DFT results

Q: What does DFT (r2SCAN) give for Cu2SiSe2S (Cmc21)?
A: The formation energy is -0.41 eV/atom.

Q: What does HSEsol give for a (10-10) film of Fe3Ga (about 13 Å thick, with Co for the outermost Fe)?
A: The net magnetic moment is 1.97 μB/atom.

Task: estimate the PET-MAD-S 1.6 (machine-learned potential) result for a V_N^0 center in Zr5C3N2 (R-3m) (pure-element reservoirs, 40-atom supercell).
Answer: formation energy 3.52 eV

Q: What does MACE-MPA-0 (machine-learned potential) give for ZnSnO3 (zinc metastannate) (R-3c)?
A: The volume is 11.9 Å³/atom.

Q: What does OFR2 give for Hf4Bi5Sb3 (Fmm2)?
A: The calculated band gap is 0.00 eV.

Task: estimate the PET-OMAD-S (machine-learned potential) result for HfNb2Sn (P2_1/m) (remark: doubtful).
Answer: shear modulus (Hill average) 42.03 GPa, Young's modulus (Hill average) 114.1 GPa, Poisson's ratio (Hill average) 0.357, longitudinal speed of sound in a polycrystal 4.303 km/s, transverse speed of sound in a polycrystal 2.030 km/s and elastic Debye temperature 252.0 K

Q: What does hybrid DFT (HSE06) give for the (001) surface of B19′ NiTi (9.3 Å slab)?
A: The work function is 4.03 eV.

Q: What does DFT (PBEsol) give for a Si_O center (4-fold site) in PbO2 (lead(IV) oxide) (Pnma) (site fraction 1/16)?
A: The substitution energy is -3.82 eV.

Q: What does PET-OMAD-S (machine-learned potential) give for CaAs2 (Pnma)?
A: The volume is 22.1 Å³/atom.

Q: What does rVV10 give for a Li_i^0 center in Sb3AsTe3 (C2/m) (simulation box of 42 atoms)?
A: The density of states within about 0.4 eV of the Fermi level is 0.348 states/eV per atom.

Q: What does DFT (PBEsol) give for Sc substituting for In in orthorhombic InS (Pnnm) (1 in 16)?
A: The substitution energy is -2.16 eV.

Task: estimate the DFT (r2SCAN) result for the (100) surface of Si2GeSn (Fmm2) (12.1 Å film, hydrogen-capped).
Answer: distance between the film's outermost nuclei other than H 10.32 Å and shortest distance between two atoms other than H 2.344 Å

Q: What does hybrid DFT (HSE06) give for the (10-10) surface of LaRhGa (P-62m) (12.3 Å slab)?
A: The calculated band gap is 0.00 eV.

Task: estimate the DFT (r2SCAN) result for Cs3RbRhO4 (Cm) (remark: doubtful: two programs disagree under PBEsol).
Answer: mean electron effective mass 3.46 m_e

Q: What does HISS give for the (100) surface of CaYAgS3 (P2_1/m) (21.9 Å slab)?
A: The calculated band gap is 2.04 eV.

Q: What does DFT (PBEsol) give for W2Si (P-31m)?
A: The density of states within about 0.4 eV of the Fermi level is 0.462 states/eV per atom.

Q: What does DFT (PBEsol) give for the (0001) surface of Mg2In7 (P-31m) (14.6 Å slab) (remark: doubtful: the k-mesh, or the interpolation on it, may be too coarse)?
A: The work function is 4.11 eV.

Task: estimate the vdW-DF2 result for La3Ni4Ga2 (C2/m).
Answer: calculated band gap 0.00 eV

Task: estimate the DFT (r2SCAN) result for the (100) surface of SrScSn (P4/nmm) (9.5 Å slab).
Answer: mean distance to the nearest neighbour 3.075 Å, distance between the film's outermost nuclei 7.149 Å and shortest distance between two atoms 2.869 Å

Task: estimate the LAK result for Cs2SrSn2S4 (C2/m) (remark: doubtful: it includes the strain energy of another functional's geometry).
Answer: formation energy -1.30 eV/atom

Task: estimate the vdW-DF-cx result for In7Ag (P-6m2).
Answer: density of states within about 0.4 eV of the Fermi level 0.444 states/eV per atom

Task: estimate the DFT (PBEsol) result for Hf2Ti2C3N (R-3m) (remark: without LO-TO splitting).
Answer: highest zone-center phonon frequency 709 cm-1

Task: estimate the hybrid DFT (HSE06) result for a V_In^0 center in TaFe4In (F-43m) (pure-element reservoirs, 24-atom supercell) (remark: doubtful: it includes the strain energy of another functional's geometry).
Answer: formation energy 3.14 eV

Task: estimate the HSE12s result for the (010) surface of ScHfAu4 (C2/m) (3.5 Å slab) (remark: doubtful: it includes the strain energy of another functional's geometry).
Answer: surface energy 1.67 J/m2